{"compound": "Ta2WMoSe8", "space_group": "P3m1", "system": "P substituting for Se (site 1 of 8), 1 in 24", "method": "SevenNet-0 (machine-learned potential)", "remark": "doubtful: it includes the strain energy of another functional's geometry", "ΔE_sub [eV]": 0.43}